- ordered Sn0.1Si0.4Ge0.5 (space group Imm2): r2SCAN0 calculated bandgap 1.62 eV
- BaPtO3 (space group P63/mmc), on the lattice of BaNiO3: HSE06 calculated bandgap 1.83 eV
- AlSe2 (space group Pa-3): HSEsol calculated bandgap 0.00 eV
- La2YLuO6 (space group Pm): PBEsol calculated bandgap 3.90 eV
- cotunnite-type CdF2: GW (G0W0 from HSE06) calculated bandgap 6.24 eV; vs experimental value: CdF2 (Fm-3m): band gap 8.0 eV (approximate)
- WCrO6 (space group P4/nmm), at the lattice parameters of WMoO6: r2SCAN calculated bandgap 0.00 eV
- Sc2IrCo (space group P4/mmm): PBEsol calculated bandgap 0.00 eV
- SrLu2HfO6 (space group R-3), -1% (0001) biaxial strain: HSE06 calculated bandgap 5.78 eV